Calculated properties

Al6ScInN8 (P3m1) by PBEsol (remark: without LO-TO splitting) => top zone-centre optical mode 833 cm-1
Na3LiO2 (P-4m2) by HSE06 => computed Eg (direct) 3.959 eV
GaZn2LiSe4 (I-42m) by PBEsol+D3(BJ) => computed band gap Eg 1.76 eV
ScLa3O6 (R-3) by HSE06 => ΔHf -3.58 eV atom⁻¹
AlMg4Ir4B (C2/m) by PBEsol => bulk modulus K 137 GPa
NbAlBa2O6 (Fm-3m) by PBEsol (remark: doubtful: two programs disagree under PBEsol) => static εr 26.4
CuSrCl4 (I4/mcm) by PBEsol (remark: not the ground state) => single-crystal elastic constant C44 5.55 GPa, maximum local spin moment 0.481 μB, Poisson's ratio (Hill) 0.378, longitudinal wave speed cL in a polycrystal 3.951 km s⁻¹, transverse sound velocity vt of the polycrystalline aggregate 1.752 km s⁻¹, θD from elastic constants 203.8 K
Be3SO2 (Cmc21) by SevenNet-l3i5 (machine-learned potential) => transverse sound velocity vt of the polycrystalline aggregate 5.599 km s⁻¹, θD from elastic constants 888.6 K
OsLaRa2O6 (Fm-3m) by r²SCAN (remark: not the ground state) => computed band gap Eg 0.72 eV
BaPd2Cu3 (P6/mmm), on the lattice of BaNi2Cu3 by HSE06 => electronic DOS in a window of about ±0.2 eV centered on the Fermi energy 0.236 states/eV per atom
ScCd2NaSe3S (Cm) by PBEsol => average volume per atom 27.9 Å³/atom
B19 PtMo by HSE06 => electronic DOS in a window of about ±0.2 eV centered on the Fermi energy 0.401 states/eV per atom, average vF 5.773 10⁵ m/s
SnSiAs2 (I-42d) by PBEsol => computed band gap Eg 0.00 eV
Ga3InAs2Sb2 (R3m), in the unit cell of InAl3As2Sb2 by r²SCAN (remark: without LO-TO splitting) => top zone-centre optical mode 252 cm-1
TiHfNbIr (F-43m) by PBEsol => single-crystal elastic constant C44 62.72 GPa, unscreened plasma energy averaged over polarisation directions 5.840 eV, (ρλ)_avg over directions 7.141 10⁻¹⁶ Ω m², Poisson's ratio (Hill) 0.344, longitudinal wave speed cL in a polycrystal 4.671 km s⁻¹, transverse sound velocity vt of the polycrystalline aggregate 2.279 km s⁻¹
AgSrBa2 (P4mm), in the unit cell of Ba2SrZn by HSEsol+SOC => computed band gap Eg 0.00 eV